DFT results

When the (101̄) surface plane of B4 Mn1 Mo3 (space group Pm) is calculated with r2SCAN, the γ_surf is 2.7 J/m^2.